Calculated properties

PBE linear response run on inverse Heusler Fe2CoSi (space group F-43m), transition: Curie finished: Curie-Weiss temperature by linear response = 1036 K, magnon bandwidth by linear response = 908 meV, spin-wave stiffness by linear response = 578 meV Å²
r2SCAN linear response run on orthorhombic RuCrSr₂O₆ (space group Cmc2₁), transition: Curie finished: Curie-Weiss temperature by linear response = -1071 K, magnon bandwidth by linear response = 236 meV
r2SCAN linear response run on trigonal Cr₂CCl₂ (space group P3̄m1), transition: Néel finished: Curie-Weiss temperature by linear response = -310 K, magnon bandwidth by linear response = 583 meV, magnon speed by linear response = 96.0 km/s
r2SCAN linear response run on hexagonal Co₃BaO₆ (space group P6₃/m), transition: Néel finished: Curie-Weiss temperature by linear response = 86 K, magnon bandwidth by linear response = 62 meV, magnon speed by linear response = 4.2 km/s
r2SCAN linear response run on tetragonal PdMnK₂Cl₆ (space group P4/m), transition: Néel finished: Curie-Weiss temperature by linear response = -248 K, magnon bandwidth by linear response = 309 meV, magnon speed by linear response = 24.4 km/s
r2SCAN linear response run on Ac2CoCrO6 (space group R-3), transition: Curie finished: Curie-Weiss temperature by linear response = 174 K, magnon bandwidth by linear response = 39 meV, spin-wave stiffness by linear response = 201 meV Å²